First-principles data

tetragonal Cu<sub>3</sub>Au<sub>4</sub>Zn [I4/mmm] was studied in r²SCAN, where its single-crystal elastic constant C11 equals 196 GPa, its single-crystal elastic constant C12 equals 116 GPa, its single-crystal elastic constant C13 equals 148 GPa, its single-crystal elastic constant C33 equals 155 GPa, its single-crystal elastic constant C44 equals 63.5 GPa and its single-crystal elastic constant C66 equals 14.5 GPa.

Within r²SCAN, tetragonal CsGaF<sub>4</sub> [P4/mmm] is found to have a conduction-band effective mass parallel to the ab plane of 0.50 m0 and a c-axis electron effective mass of 0.61 m0.